Calculated properties

When p-type transport in BaAg$_2$GeTe$_3$S [P1, triclinic] is calculated with r²SCAN with spin–orbit coupling (remark: The undoped crystal's own electrons and holes change the coefficient by 10 μV/K or more up to 10¹⁹ per cm³ at 600 K and up to 10¹⁹ at 900 K, and the second set's often at heavier doping and lower temperature too. Those values, of which some even have their sign reversed, hang on the gap, and on giving electrons and holes the same relaxation time. r2SCAN usually makes a gap too narrow. HSE06 gives these bands a gap of 0.65 eV), the Seebeck coefficient at room temperature and a carrier concentration of 1e+18 cm⁻³ is 418 μV K⁻¹, the Seebeck coefficient at room temperature and a carrier concentration of 1e+19 cm⁻³ is 235 μV K⁻¹, the Seebeck coefficient at room temperature and a carrier concentration of 1e+20 cm⁻³ is 81 μV K⁻¹ and the Seebeck coefficient at room temperature and a carrier concentration of 1e+21 cm⁻³ is 26 μV K⁻¹.
When Ga$_2$Te$_2$S [Imm2, orthorhombic] is calculated with r²SCAN and r²SCAN+rVV10, the static dielectric constant is 11.3.
When holes in Sc2WO6 [P42/mnm] is calculated with HSE06 with spin–orbit coupling, the Seebeck coefficient at room temperature and a carrier concentration of 1e+18 cm⁻³ is 584 μV K⁻¹, the Seebeck coefficient at room temperature and a carrier concentration of 1e+19 cm⁻³ is 387 μV K⁻¹, the Seebeck coefficient at room temperature and a carrier concentration of 1e+20 cm⁻³ is 197 μV K⁻¹ and the Seebeck coefficient at room temperature and a carrier concentration of 1e+21 cm⁻³ is 57 μV K⁻¹.
When trinickel boride [Pnma, orthorhombic] is calculated with DFT-r2SCAN, the highest phonon energy ħω_max is 81 meV.